Ba3WB2O9 [Cm] by r2SCAN meta-GGA → average volume per atom 14 Å^3/atom
tetragonal FeSc5Ge2 [No. 140] by DFT (PBEsol) (remark: the magnetic order is undecided) → largest atomic magnetic moment 0.83 Bohr magnetons, μ0M 0.01 T, magnitude of the spin polarisation of the Fermi-level density of states 7 %, energy change from FM to the most stable non-FM ordering 4 meV per magnetic atom